MnFe6 (C2/m), +3% uniaxial strain along [010] by MEAM (force field) (remark: not the ground state) → total energy per atom referenced to zero strain 3.110 meV per atom, uniaxial stress σ (positive in tension) 2.144 GPa